According to r2SCAN+rVV10, a parallel bilayer of GaS in AbbA BccB stacking (sites lettered from the bottom, anions in capitals, doped by two symmetric gates, carriers at 300 K, atoms held fixed) (remark: not checked against measurements; rough if the carriers fill a light pocket) has a Fermi energy minus valence-band-edge energy at a sheet hole density of 3×10¹³ cm⁻² of 29 meV, a Fermi energy minus valence-band-edge energy at a sheet hole density of 1×10¹³ cm⁻² of 62 meV, a Fermi energy minus valence-band-edge energy at a sheet hole density of 0.3×10¹³ cm⁻² of 95 meV, a Fermi energy minus conduction-band-edge energy for a 2D electron concentration of 0.3×10¹³ cm⁻² of -60 meV, a Fermi energy minus conduction-band-edge energy for a 2D electron concentration of 1×10¹³ cm⁻² of -24 meV and a Fermi energy minus conduction-band-edge energy for a 2D electron concentration of 3×10¹³ cm⁻² of 17 meV.

At the PBEsol (partly with r2SCAN force constants) + T-matrix and Boltzmann transport level, W on Zn's site in ZnInGaO4 [R3m] (ordered model, charge +4, no free-carrier scattering, 1e20 defects/cm³, averaged over directions) (remark: the same calculation in r2SCAN missed its lab check on dopants that give free carriers; the real, disordered material conducts heat much less well) shows a lattice thermal conductivity κ_L at 300 K in the mass-only approximation for defect scattering of 18.2 W m-1 K-1.

According to r2SCAN+rVV10, a free-standing (010) film of 6 cation layers cut from polar orthorhombic (Pca21) HfO2 (polar axis c, with 1 HF taken up on each face per 26 Å² cell) (remark: not checked against measurements) has a mean cation q_Bader (cation layer 1 from the surface, two-face average) of 2.64 e, a mean cation q_Bader (cation layer 2 from the surface, two-face average) of 2.65 e and a mean cation q_Bader (cation layer 3 from the surface, two-face average) of 2.66 e.

According to rev-vdW-DF2, the band of the umbrella of SiH3 bonded to Si (one mode per cell) at the reacting site before the step SiH3* → SiH* + H2(g) (at two bonded surface atoms (Si-SiH3 and Si-H)) on otherwise H-terminated Si(110) (1.3 nm² cell) has a band position (harmonic approximation) of 840 cm-1.

According to r2SCAN + spin-orbit coupling, α-ZrPt (r2SCAN structure, axes a < c < b) (remark: the lattice has imaginary phonons at 295 K in one or more functionals) has a ρλ along the a axis at constant λ of 13.4 ×10⁻¹⁶ Ω m², a product of bulk resistivity and electron mean free path for current along b, with constant mean free path of 27.5 ×10⁻¹⁶ Ω m², a ρλ along the c axis at constant λ of 23.6 ×10⁻¹⁶ Ω m² and a ρλ product (constant mean free path, from the direction-averaged conductivity) of 19.6 ×10⁻¹⁶ Ω m².

According to r²SCAN, an O atom (bonded to 2 Ga and 1 Zn; 2.36 Å from the defect) at an O vacancy holding one H (charge -1; as H on metal; the missing O was bonded to 3 Ga; nearest metals Ga at 1.5 Å, Ga at 1.6 Å, Ga at 2.1 Å, Ga at 2.7 Å and Ga at 3.4 Å) in amorphous In-Ga-Zn-O (In:Ga:Zn = 1:4:1) (remark: not checked against measurements; a learned potential made the glass; metals trap two of the electrons, and in HSE06 such forms are almost never as stable as charge +1; without the cell's charged background, about 0.2 eV higher per unit of positive charge; with the core hole its sign may differ) has an initial-state O 1s core-level shift (CLS) from the mean O binding energy in the defect-free film of -0.75 eV and an initial-state O 1s core-level shift (CLS) from the same atom's binding energy in the pristine structure of -0.08 eV.

At the RPBE on r2SCAN geometries level, substitutional Al on the Ni site in amorphous Ni50Zr50 (mean over sites) (remark: not checked against measurements; a learned potential made the glass; only 2 sites gave a value) shows an E_sub with μ_Al and μ_Ni set to the bulk elements of 0.44 eV.

At the r2SCAN+rVV10 level, a (001)-cut slab of θ-Al2O3 (C2/m) with 6 cationic layers and vacuum on both sides (indexed on a 11.8 × 2.9 × 5.6 Å cell, 2×1 cell, with 1 H2O taken up on each face per 34 Å² cell) (remark: not checked against measurements) shows a mean cation q_Bader (cation layer 1 from the surface, two-face average) of 2.50 e, a mean cation q_Bader (cation layer 2 from the surface, two-face average) of 2.50 e and a mean cation q_Bader (cation layer 3 from the surface, two-face average) of 2.50 e.

At the r²SCAN level, Co substituting for Ru at the unstable stacking fault for 1/3[-12-10] slip on (10-10) in hexagonal elemental ruthenium (Ru) [#194] shows a cobalt Bader net charge at the nearest site to the fault plane of 0.27 e, a d_min(Co–X) at the site nearest the fault plane, X = any neighboring atom of 2.527 Å, a net atomic charge of Co from Bader analysis, far from the fault of 0.19 e, a Co nearest-neighbour distance far from the fault plane of 2.624 Å and a ΔV_rel at a site remote from the fault plane of -2.3 Å3.

At the rev-vdW-DF2 level, an adlayer of CH3C on Al/Ir-terminated IrAl(110) (1.02 nm² cell) (remark: at best metastable in rev-vdW-DF2; a forced packing, past saturation; lies above a mixture of thinner and denser layers in rev-vdW-DF2) shows a work function at a coverage of 10.8 per nm² of 3.41 eV and an average Bader charge per adsorbate at a coverage of 10.8 nm⁻² of -0.84 e.

At the RPBE//rev-vdW-DF2 level, the reaction TiCpCl3* + H* → TiCl3* + CpH* on Si-terminated C49-TiSi2(021) (axes a < c < b) (remark: only an estimate, as no saddle converged) shows a reaction barrier referenced to the separately adsorbed reactants of 1.51 eV.

At the optB88-vdW//rev-vdW-DF2 level, the reaction HF* → F* + H* on Al-terminated θ-CuAl2(001) precovered with 10.9 F per nm² (1.46 nm² cell) (remark: the same calculation in rev-vdW-DF2 missed its lab check on clean surfaces' barriers; the layer has a lower arrangement that the search missed; the barrier may be too high, as the path starts above the reactants' lowest state; the surface itself rearranges; counts from the reactant's rearranged layer; the top may be too high, as its layer is in a higher form than the reactant's; the search may have missed a lower arrangement of the layer; may include a further rebuilding of the surface; the saddle is mainly another motion than the bond's breaking; the clean surface's value is doubtful) shows a change in apparent activation energy relative to the clean surface, both measured from the gas phase of 0.20 eV.